DFT results

Au-Ga compound AuGa (space group Pnma), (001) slab, 9.5 Å thick layer | PET-OMAD-S (machine-learned potential) | surface energy σ: 0.95 J/m²
Si2CGe (space group Pmn21), (110) surface, 9.2 Å film | PBE+D3(BJ) (remark: doubtful: it includes the strain energy of another functional's geometry) | surface energy σ: 1.61 J/m²
Ba-Mg-Tl compound BaMg2Tl (space group Fm-3m), (110) slab, 5.4 Å thick layer | PBE+D3(BJ) (remark: doubtful: it includes the strain energy of another functional's geometry) | surface energy σ: 0.50 J/m²
ReSTe (001) surface (space group F-43m), 15.1 Å thick layer | PBEsol | surface energy σ: 0.65 J/m²